Calculated properties

Ge_Zn-doped Zn₂SnO₄ (P₄₁₂₂) at 12.5% site fraction, 3.1×10²¹ Ge/cm³, dopants: neutral and periodic, site neighbors: 4 O, lattice: undoped r2SCAN, site symmetry: 2, SOC: off by r²SCAN (remark: not checked against measurements; another form is close in energy, and other methods may prefer it) -> theoretical HOMO–LUMO gap of the doped supercell over the sampled k-points 0.685 eV
SnO2 (P42/mnm) with V on 4.17% of the Sn sites (1.1×10²¹ cm⁻³), periodic array of neutral dopants, at the undoped r2SCAN lattice, no spin-orbit coupling by LAK on r2SCAN geometries (remark: not checked against measurements; other states lie between the host-like edges) -> theoretical HOMO–LUMO gap of the doped supercell over the sampled k-points 1.463 eV